First-principles data

- Pd₃CuGa₂(010) surface (Ibam), t_film = 6.6 Å: PBEsol surface energy 1.22 J/m²
- SrCuO6I (P312), (11-20) surface, 5.1 Å film: PBEsol computed smallest direct gap 0.583 eV
- Ti₄IrAu (P4/mmm): PET-MAD-S 1.6 (machine-learned potential) elastic constant C44 105.1 GPa, Poisson's ratio (Hill average) 0.304, longitudinal speed of sound in a polycrystal 4.630 km/s, transverse speed of sound in a polycrystal 2.456 km/s, elastic Debye temperature 322.2 K
- La₂Pd₄AgSb₃ (C222), tin on the antimony site (Sn_Sb) (5-fold site), 1/9 substitution: PBEsol substitution energy 0.31 eV
- LaZr₂Ga₂ (I4/mmm), neutral lanthanum interstitial (Laᵢ), 25-site supercell, all Δμ = 0 relative to the elemental phases: HSE06 (remark: doubtful: it includes the strain energy of another functional's geometry) formation energy 3.07 eV
- BeCd3Te4 (I-42m), (100) surface, 9.4 Å film: MACE-MPA-0 (machine-learned potential) surface energy 0.54 J/m²
- NbMoSi (Pnma), neutral vacant niobium site (Va_Nb), 24 atoms per supercell: r2SCAN mean outward shift of the defect site's first shell of neighbours -0.025 Å, largest shift of a host atom 0.153 Å
- Mg₄Au₂Sn (R3̄m): MS-PBEl density of states within about 0.2 eV of the Fermi level 0.331 states/eV per atom
- PtNi2Cu3Al6 (Fmm2), Fe substituting for Al (next to 6 Al, 2 Cu, 4 Ni and 2 Pt), 1 in 12: r2SCAN lattice constant a 5.910 Å, lattice constant b 5.917 Å, lattice constant c 17.49 Å, mean distance from the doped site to its 14 nearest neighbours 2.717 Å, change in volume per atom -0.254 %
- In2SeS (Pmn21), (110) surface, 7.6 Å film: HSE06 electron affinity 4.57 eV
- Ti₄CoSn (P4/mcc), cadmium on the tin site (Cd_Sn), 1/4 substitution: r2SCAN+SOC substitution energy 0.83 eV
- Fe₃Pt₂Ni (P4/mmm): EAM (force field) volume 12.2 Å³ per atom
- zinc-blende GaN (F-43m), Cr substituting for Ga, 12.5% Cr: mBEEF net spin moment of the cell 3 μB, largest spin moment on one atom 2.891 μB
- NbMoCN (P6̄m2), manganese on the molybdenum site (Mn_Mo), 1/8 substitution: PBEsol substitution energy 1.03 eV
- La₅NS₄(110) surface (I4/mmm), t_film = 11.5 Å: r2SCAN+rVV10 computed band gap 0.00 eV
- IrZn₂Ge(0001) surface (P6₃/mmc), t_film = 16.4 Å: PBEsol work function 3.95 eV